DFT results

K$_{23}$Bi$_{8}$CuCl$_{48}$ in P1 / HSEsol / calculated band gap with SOC 3.04 eV / mass density 2.89 g/cm^3 / decomposition energy ΔE$_{d}$ (compound minus competing phases) 7 meV atom⁻¹
AlTiAsO$_{6}$ in P321 / r2SCAN / formation energy -2.5 eV atom⁻¹
NiGe$_{2}$ in Cmcm / r2SCAN / formation energy 0.1 eV atom⁻¹
Mg$_{2}$GeO$_{4}$ in Imma / r2SCAN / net spin moment 0.0 μB per atom
K$_{3}$TaNb$_{2}$O$_{9}$ in P3m1 / HSE06 / mean atomic volume 13 Å3/atom
LuAlO$_{3}$ in Ia$\bar{3}$ / HSE06 / calculated E$_{gap}$ 6.2 eV
Pd$_{2}$HgAl in P4/mmm / r2SCAN / mass density 11.51 g/cm^3 / decomposition energy ΔE$_{d}$ (compound minus competing phases) 10 meV atom⁻¹ / cohesive energy of the solid 3.68 eV atom⁻¹ / Fermi-level density of states 0.36 per eV per atom
GaSi$_{2}$As in R3m / r2SCAN+rVV10 / net spin moment 0.0 μB per atom
BaMg$_{2}$Si$_{2}$O$_{7}$ in C2/c / r2SCAN / mass density 3.72 g/cm^3 / decomposition energy ΔE$_{d}$ (compound minus competing phases) 3 meV atom⁻¹ / cohesive energy of the solid 6.04 eV atom⁻¹
KSr2Cr4P4 in C2/m / r2SCAN+rVV10 / formation energy -0.7 eV atom⁻¹
MgZn$_{2}$BeS$_{4}$ in Pc / r2SCAN / rigidity modulus 35 GPa / elastic modulus (E) 91 GPa
LiLa$_{2}$YTa$_{2}$O$_{8}$F$_{4}$ in C2/c / r2SCAN / rigidity modulus 52 GPa / elastic modulus (E) 138 GPa
Sr6Bi2Mg2Te5 in R-3m / HSE06 / calculated min. direct gap 2.00 eV / calculated band gap with SOC 0.91 eV
PdTeSe in P3m1 / r2SCAN+rVV10 / interlayer sliding barrier 15.31 meV/Å² / interlayer slip barrier (harder-to-shear interface if there are two) 15.31 meV/Å²
TiVGe in P4/nmm / a learned potential, on a structure that the potential relaxed and DFT didn't / volume after relaxation with a machine-learning interatomic potential instead of DFT 15.02 Å3/atom / ΔE$_{f}$ with both energy and relaxation from an ML potential instead of DFT -0.578 eV atom⁻¹ / machine-learned force field energy above the hull of competing phases (MLFF-optimised geometry, not optimised by DFT) -8 meV atom⁻¹
LaTiTaO$_{6}$ in P312, (11$\bar{2}$2) slab / r2SCAN / γ$_{surf}$ 1.0 J/m^2
Na$_{2}$Y$_{2}$B$_{2}$TeO$_{10}$ in P2$_{1}$/c / r2SCAN / rigidity modulus 47 GPa / elastic modulus (E) 124 GPa
LaRuOsSi$_{2}$ in I$\bar{4}$m2 / r2SCAN / average energy of a set of vacancies 3.01 eV
CuHf$_{3}$S$_{6}$ in P31m / PBEsol / mass density 6.66 g/cm^3 / decomposition energy ΔE$_{d}$ (compound minus competing phases) 27 meV atom⁻¹ / Fermi-level density of states 0.33 per eV per atom
Zr11C8 in C2/m, no spin / r2SCAN / formation energy -0.9 eV atom⁻¹
KZr$_{2}$Ir$_{2}$Pt$_{2}$AlAs$_{2}$ in R$\bar{3}$m, (0001) slab / r2SCAN / work function Φ 1.0 eV
Hf$_{6}$Zr$_{8}$N$_{19}$ in C2/m / r2SCAN / net spin moment 0.0 μB per atom
Fe$_{6}$GeTe$_{3}$ in P6$_{3}$/m / r2SCAN, with faces that a learned potential relaxed and DFT didn't / formation energy of a 5 nm nanoparticle from MLIP-relaxed slabs (no DFT relaxation) 0.122 eV atom⁻¹
La2IrSi3 in P6/mmm / r2SCAN+rVV10 / net spin moment 0.0 μB per atom